First-principles data

alpha-quartz germanium dioxide in P3₂21 by HSE06+BSE → EB of the lowest-lying direct exciton 0.836 eV, optical gap (lowest bright exciton) 4.564 eV, index of refraction at 589 nm (excitons included) 1.808 [experiment: refractive index 1.735 (quartz)]
hexagonal LiF₂H in P6₃/mmc by QSGW+BSE → EB of the lowest-lying direct exciton 2.589 eV, optical gap (lowest bright exciton) 12.69 eV, index of refraction at 589 nm (excitons included) 1.327 [experiment: LiF2H (R-3m): refractive index 1.319 (at 589 nm, middle principal value)]
CdCl2-type magnesium chloride by HSE06+BSE → EB of the lowest-lying direct exciton 0.561 eV, optical gap (lowest bright exciton) 6.471 eV, index of refraction at 589 nm (excitons included) 1.854 [experiment: refractive index 1.675 (at 589 nm)]
orthorhombic MgCaO₂ in Pmmn by HSE06+BSE → EB of the lowest-lying direct exciton 0.665 eV, index of refraction at 589 nm (excitons included) 1.897
tetragonal Li₂ClI in I-42d by HSE06+BSE → EB of the lowest-lying direct exciton 0.687 eV, optical gap (lowest bright exciton) 4.820 eV, index of refraction at 589 nm (excitons included) 1.917
monoclinic Rb₄H₂O₂BrCl in Pm by HSE06+BSE → EB of the lowest-lying direct exciton 1.109 eV, optical gap (lowest bright exciton) 3.976 eV, index of refraction at 589 nm (excitons included) 1.707
cubic MgSc₂O₄ in Fd-3m by G0W0+BSE → EB of the lowest-lying direct exciton 0.655 eV, index of refraction at 589 nm (excitons included) 1.957
rhombohedral TlHCl₂ in R-3m by HSE06+BSE → EB of the lowest-lying direct exciton 0.752 eV, optical gap (lowest bright exciton) 4.341 eV, index of refraction at 589 nm (excitons included) 1.981
cubic double perovskite strontium aluminum tantalate, +3% equibiaxial strain in (110), other strain components zero by HSE06+BSE → EB of the lowest-lying direct exciton 0.680 eV, index of refraction at 589 nm (excitons included) 2.123
Sr2AlO3H in I4mm by HSE06+BSE → EB of the lowest-lying direct exciton 0.629 eV, optical gap (lowest bright exciton) 5.263 eV, index of refraction at 589 nm (excitons included) 2.024
yavapaiite-type BaHfP₂O₈, uniaxially strained by +0.75% along [001] by HSE06+BSE → EB of the lowest-lying direct exciton 1.365 eV, optical gap (lowest bright exciton) 5.684 eV, index of refraction at 589 nm (excitons included) 1.776
tetragonal ScGe₂NbO₈ in I-4m2, at the lattice parameters of YGe₂NbO₈ by HSE06+BSE → EB of the lowest-lying direct exciton 0.778 eV, optical gap (lowest bright exciton) 3.978 eV, index of refraction at 589 nm (excitons included) 2.294
cubic Rb₂HfBr₆ in Fm-3m, at the lattice parameters of Rb₂HfCl₆ by HSE06+BSE → EB of the lowest-lying direct exciton 1.008 eV, optical gap (lowest bright exciton) 3.550 eV, index of refraction at 589 nm (excitons included) 2.174
trigonal Ba₃Ga₂WO₉ in P-3m1, at the lattice parameters of Ba₃In₂WO₉ by HSE06+BSE → EB of the lowest-lying direct exciton 0.545 eV, index of refraction at 589 nm (excitons included) 2.265
TlPF6 in R-3m, +1.6% biaxial strain in the (0001) plane, other dimensions held by HSE06+BSE → EB of the lowest-lying direct exciton 1.614 eV, optical gap (lowest bright exciton) 6.084 eV, index of refraction at 589 nm (excitons included) 1.638
CsCl-type H₄NF, strained +4.5% in shear between [110] and [001] by HSE06+BSE → EB of the lowest-lying direct exciton 1.089 eV, optical gap (lowest bright exciton) 7.465 eV, index of refraction at 589 nm (excitons included) 1.613 [experiment: unstrained H4NF (solid, P63mc): refractive index 1.312 (long-wavelength limit, n infinity)]